r²SCAN on HSE06 geometries gives the vacancy-boron pair (Va_N–B_Si) in beta-Si3N4 [P63/m] (charge -1, spin 1/2, on the N site with 3 Si at a mean 1.73 Å, about Cs symmetry, nucleus: N with 3 Si at 1.73 to 1.74 Å, 4.3 Å from the atom with the most spin, mean of 2 alike) (remark: this charge is never the stable one) a quadrupolar coupling constant CQ for nitrogen-14 of -2.27 MHz and an integrated spin magnetization in the atom's Voronoi volume of 0.006 electrons. r²SCAN on HSE06 geometries gives interstitial fluorine in hexagonal GaN (charge 0, spin 1/2, about Cs symmetry, nucleus: N with 4 Ga at 1.93 to 1.97 Å, 2.72 Å from the atom with the most spin) (remark: this charge is never the stable one) a quadrupolar coupling constant CQ for nitrogen-14 of 0.23 MHz and an integrated spin magnetization in the atom's Voronoi volume of 0.086 electrons. r²SCAN on HSE06 geometries gives a zinc-for-silicon substitution in Si2N2O [Cmc21] (charge -1, spin 1/2, about C1 symmetry, nucleus: N with 3 Si at 1.72 to 1.73 Å, 2.72 Å from the atom with the most spin) a quadrupolar coupling constant CQ for nitrogen-14 of -1.67 MHz and an integrated spin magnetization in the atom's Voronoi volume of 0.063 electrons. r²SCAN on HSE06 geometries predicts that interstitial O in wurtzite AlN [P63mc] (charge -1, spin 1/2, about Cs symmetry, nucleus: N with 4 Al at 1.77 to 2.05 Å and 1 O at 2.03 Å, with the most spin) (remark: this charge is never the stable one) has a quadrupolar coupling constant CQ for nitrogen-14 of 3.74 MHz and an integrated spin magnetization in the atom's Voronoi volume of 0.577 electrons.